Computed values

## Hf₃Sn₃O₂ (hafnium tin oxide) (space group P6̄2m, No. 189)
MACE-MPA-0 (machine-learned potential) results
G_Hill: 47.72 GPa
aggregate Young's modulus Y (VRH): 125.0 GPa
highest Γ-point phonon frequency of the simulation cell: 531.9 1/cm
ν_VRH: 0.310
polycrystalline longitudinal sound velocity: 4.256 km s⁻¹
shear sound speed (polycrystalline): 2.234 km s⁻¹

## ordered GaP₀.₅As₀.₅ (space group C2, No. 5)
r2SCAN results
G_Hill: 52.62 GPa
aggregate Young's modulus Y (VRH): 129.4 GPa
ν_VRH: 0.230
polycrystalline longitudinal sound velocity: 5.622 km s⁻¹
shear sound speed (polycrystalline): 3.329 km s⁻¹
θ_D from the mean sound velocity: 395.1 K

## ordered Sn₀.₂₅Si₀.₇₅ (space group Cm, No. 8)
GFN1-xTB (tight binding) results
G_Hill: 32.72 GPa
aggregate Young's modulus Y (VRH): 85.55 GPa
ν_VRH: 0.307
polycrystalline longitudinal sound velocity: 5.803 km s⁻¹
shear sound speed (polycrystalline): 3.059 km s⁻¹
θ_D from the mean sound velocity: 352.5 K

## intermetallic PdNiAu₂ (space group P4/mmm, No. 123)
EAM (force field) results
G_Hill: 39.37 GPa
aggregate Young's modulus Y (VRH): 109.3 GPa
elastic stiffness coefficient c11: 225.0 GPa
elastic stiffness coefficient c12: 119.8 GPa
elastic stiffness coefficient c13: 149.2 GPa
elastic stiffness coefficient c33: 175.2 GPa

## ordered SnS₁.₂₅Se₀.₇₅ (space group P3m1, No. 156)
MACE-MPA-0+D3(BJ) (machine-learned potential) results
G_Hill: 21.48 GPa
aggregate Young's modulus Y (VRH): 53.30 GPa
elastic stiffness coefficient c11: 118.2 GPa
elastic stiffness coefficient c12: 40.36 GPa
elastic stiffness coefficient c13: 8.96 GPa
elastic stiffness coefficient c33: 31.02 GPa

## ordered Cd₀.₅Zn₀.₅O (space group P3m1, No. 156)
SevenNet-0 (machine-learned potential) results
G_Hill: 25.33 GPa
aggregate Young's modulus Y (VRH): 70.41 GPa
elastic stiffness coefficient c11: 136.5 GPa
elastic stiffness coefficient c12: 85.44 GPa
elastic stiffness coefficient c13: 85.85 GPa
elastic stiffness coefficient c33: 180.0 GPa

## Mn6AlGaC2 (space group Fm-3m)
MACE-MPA-0 (machine-learned potential) results
G_Hill: 95.46 GPa
aggregate Young's modulus Y (VRH): 239.8 GPa
highest Γ-point phonon frequency of the simulation cell: 609.7 1/cm
energy relative to the composition-weighted average of Mn₃AlC and Mn₃GaC in their Pm3̄m forms: 4.871 meV atom⁻¹
ν_VRH: 0.256
polycrystalline longitudinal sound velocity: 6.672 km s⁻¹

## intermetallic LiYHfZr (space group P3m1, No. 156)
PET-OMat-S (machine-learned potential) results
G_Hill: 17.51 GPa
aggregate Young's modulus Y (VRH): 46.06 GPa
elastic stiffness coefficient c11: 84.70 GPa
elastic stiffness coefficient c12: 46.53 GPa
elastic stiffness coefficient c13: 18.42 GPa
elastic stiffness coefficient c33: 56.09 GPa

## HfMo₂Si₆ (hafnium molybdenum silicide) (space group C222, No. 21)
PET-OMAD-S (machine-learned potential) results
G_Hill: 119.3 GPa
aggregate Young's modulus Y (VRH): 292.0 GPa
ν_VRH: 0.223
polycrystalline longitudinal sound velocity: 6.874 km s⁻¹
shear sound speed (polycrystalline): 4.103 km s⁻¹
θ_D from the mean sound velocity: 560.6 K

## ordered Hf₀.₅Ti₀.₅Si₂ (space group P2/c, No. 13)
PET-OMAD-S (machine-learned potential) results
G_Hill: 93.50 GPa
aggregate Young's modulus Y (VRH): 227.9 GPa

## intermetallic MoFePt₂ (space group P4/mmm, No. 123)
EAM (force field) results
G_Hill: 48.59 GPa
aggregate Young's modulus Y (VRH): 134.9 GPa
elastic stiffness coefficient c11: 317.0 GPa
elastic stiffness coefficient c12: 127.6 GPa
elastic stiffness coefficient c13: 182.2 GPa
elastic stiffness coefficient c33: 209.2 GPa

## Ga3Al2PAs4 (space group R3m)
PBEsol results
G_Hill: 43.13 GPa
aggregate Young's modulus Y (VRH): 108.2 GPa
elastic stiffness coefficient c11: 139.2 GPa
elastic stiffness coefficient c12: 45.10 GPa

## Zr₃Hf₃N₆SO₂ (space group Cm, No. 8)
MACE-MPA-0+D3(BJ) (machine-learned potential) results
G_Hill: 70.81 GPa
aggregate Young's modulus Y (VRH): 188.8 GPa
highest Γ-point phonon frequency of the simulation cell: 689.7 1/cm
energy relative to the composition-weighted average of HfZrN₂O and HfZrN₂S in their Cm forms: 42.16 meV atom⁻¹
ν_VRH: 0.333
polycrystalline longitudinal sound velocity: 5.811 km s⁻¹

## ordered NiGe₀.₅Si₀.₅ (space group P2₁, No. 4)
PET-OMat-S (machine-learned potential) results
G_Hill: 32.59 GPa
aggregate Young's modulus Y (VRH): 90.93 GPa

## rock-salt barium monoselenide (space group Fm3̄m, No. 225)
PBE results
G_Hill: 21.19 GPa
aggregate Young's modulus Y (VRH): 53.14 GPa
elastic stiffness coefficient c11: 80.02 GPa
elastic stiffness coefficient c12: 13.92 GPa
elastic stiffness coefficient c44: 15.62 GPa
ν_VRH: 0.254

## β-mercury(II) sulfide (space group F4̄3m, No. 216)
LDA results
G_Hill: 15.78 GPa
aggregate Young's modulus Y (VRH): 43.78 GPa
elastic stiffness coefficient c11: 75.87 GPa
elastic stiffness coefficient c12: 59.55 GPa
elastic stiffness coefficient c44: 24.49 GPa
ν_VRH: 0.388
experiment: C11 81.3 GPa (cubic), C12 62.2 GPa (cubic), C44 26.4 GPa (β, 300 K)

## Li₂AsPSe₄ (space group P1, No. 1)
PET-MAD-S 1.6 (machine-learned potential) results
G_Hill: 14.76 GPa
aggregate Young's modulus Y (VRH): 35.76 GPa
highest Γ-point phonon frequency of the simulation cell: 384.8 1/cm
energy relative to the composition-weighted average of LiAsSe₂ and LiPSe₂ in their Cc forms: 1.263 meV atom⁻¹
ν_VRH: 0.211
polycrystalline longitudinal sound velocity: 3.157 km s⁻¹

## intermetallic TiCoPtAl (space group Pmmm, No. 47)
PET-OMat-S (machine-learned potential) results
remark: doubtful: it relaxed to a cell whose proportions differ from the given one's by over 8%
G_Hill: 66.61 GPa
aggregate Young's modulus Y (VRH): 177.0 GPa
ν_VRH: 0.329

## ordered Mg₀.₂Zn₀.₈Se₀.₂Te₀.₈ (space group Imm2, No. 44)
PET-OMat-S (machine-learned potential) results
G_Hill: 19.63 GPa
aggregate Young's modulus Y (VRH): 51.00 GPa

## scandium orthotantalate (ScTaO₄) (space group P2₁, No. 4)
MACE-MPA-0 (machine-learned potential) results
G_Hill: 93.44 GPa
aggregate Young's modulus Y (VRH): 243.1 GPa
highest Γ-point phonon frequency of the simulation cell: 792.4 1/cm

## TiPdSi₂ (titanium palladium silicide) (space group Pmn2₁, No. 31)
PET-MAD-S 1.6 (machine-learned potential) results
G_Hill: 49.10 GPa
aggregate Young's modulus Y (VRH): 131.8 GPa

## tetratantalum hafnium pentacarbide (HfTa₄C₅) (space group C2/m, No. 12)
PET-OMAD-S (machine-learned potential) results
G_Hill: 160.6 GPa
aggregate Young's modulus Y (VRH): 406.8 GPa
experiment: HfTa4C5 (Fm-3m): Young's modulus 459 GPa (ceramic, hot-pressed, 6.6% porosity)

## Ga5AlN3As3 (space group Pm)
PET-MAD-S 1.6 (machine-learned potential) results
G_Hill: 56.73 GPa
aggregate Young's modulus Y (VRH): 144.5 GPa
highest Γ-point phonon frequency of the simulation cell: 538.3 1/cm
ν_VRH: 0.274
empirically estimated Vickers hardness: 8.565 GPa
polycrystalline longitudinal sound velocity: 5.786 km s⁻¹

## GaAl4BAs6 (space group Cm)
PET-OMat-S (machine-learned potential) results
G_Hill: 43.36 GPa
aggregate Young's modulus Y (VRH): 108.4 GPa
highest Γ-point phonon frequency of the simulation cell: 566.3 1/cm
energy relative to the composition-weighted average of GaAl₅As₆ and GaB₅As₆ in their Cm forms: 67.05 meV atom⁻¹

## ordered In₀.₅Ga₁.₅AlAs₂N (space group Cm, No. 8)
SevenNet-0 (machine-learned potential) results
G_Hill: 22.60 GPa
aggregate Young's modulus Y (VRH): 60.11 GPa
highest Γ-point phonon frequency of the simulation cell: 584.9 1/cm
energy relative to the composition-weighted average of InGa₃Al₂N₆ and InGa₃Al₂As₆ in their Cm forms: 233.1 meV atom⁻¹

## intermetallic Ti₂TaCo₉ (space group P4/mmm, No. 123)
EAM (force field) results
G_Hill: 64.09 GPa
aggregate Young's modulus Y (VRH): 171.3 GPa
elastic stiffness coefficient c11: 220.7 GPa
elastic stiffness coefficient c12: 156.6 GPa
elastic stiffness coefficient c13: 149.1 GPa
elastic stiffness coefficient c33: 218.0 GPa

## YInAl₂O₆ (yttrium indium aluminum oxide) (space group R3, No. 146)
MACE-MPA-0 (machine-learned potential) results
G_Hill: 78.01 GPa
aggregate Young's modulus Y (VRH): 203.8 GPa
highest Γ-point phonon frequency of the simulation cell: 671.5 1/cm
ν_VRH: 0.306
polycrystalline longitudinal sound velocity: 7.319 km s⁻¹
shear sound speed (polycrystalline): 3.870 km s⁻¹

## ordered Ti₄CSe₀.₅S₀.₅ (space group C222, No. 21)
PET-MAD-S 1.6 (machine-learned potential) results
G_Hill: 51.66 GPa
aggregate Young's modulus Y (VRH): 135.3 GPa
highest Γ-point phonon frequency of the simulation cell: 687.2 1/cm
energy relative to the composition-weighted average of Ti₄CS and Ti₄CSe in their I4̄m2 forms: -2.526 meV atom⁻¹
ν_VRH: 0.310
polycrystalline longitudinal sound velocity: 6.425 km s⁻¹

## SnGe3F8 (space group C2)
SevenNet-0 (machine-learned potential) results
G_Hill: 5.84 GPa
aggregate Young's modulus Y (VRH): 14.66 GPa
highest Γ-point phonon frequency of the simulation cell: 486.5 1/cm
energy relative to the composition-weighted average of SnF₂ and GeF₂ in their P41212 forms: -9.663 meV atom⁻¹
ν_VRH: 0.255
polycrystalline longitudinal sound velocity: 2.152 km s⁻¹

## SnGeSi₄O₁₂ (space group C2, No. 5)
MACE-MPA-0 (machine-learned potential) results
G_Hill: 31.26 GPa
aggregate Young's modulus Y (VRH): 72.00 GPa
highest Γ-point phonon frequency of the simulation cell: 1126 1/cm
ν_VRH: 0.151
polycrystalline longitudinal sound velocity: 4.872 km s⁻¹
shear sound speed (polycrystalline): 3.123 km s⁻¹

## BaSrTiNbO6 (space group F-43m)
MACE-MPA-0 (machine-learned potential) results
G_Hill: 88.98 GPa
aggregate Young's modulus Y (VRH): 225.7 GPa
highest Γ-point phonon frequency of the simulation cell: 666.7 1/cm
energy relative to the composition-weighted average of Sr₂TiNbO₆ and Ba₂TiNbO₆ in their I4/m forms: 8.345 meV atom⁻¹
ν_VRH: 0.268
polycrystalline longitudinal sound velocity: 7.000 km s⁻¹

## ordered GaP₀.₂₅As₀.₂₅Sb₀.₅ (space group Cm, No. 8)
PBEsol results
G_Hill: 38.11 GPa
aggregate Young's modulus Y (VRH): 95.00 GPa
ν_VRH: 0.246
empirically estimated Vickers hardness: 5.754 GPa
polycrystalline longitudinal sound velocity: 4.632 km s⁻¹